Simulation summary

| compound | space group | case | theory | calculated E_gap [eV] |
|---|---|---|---|---|
| monoclinic Sc4AsS4 | C2/m, no. 12 | +4.5% uniaxial strain along [100] | r2SCAN meta-GGA | 0.00 |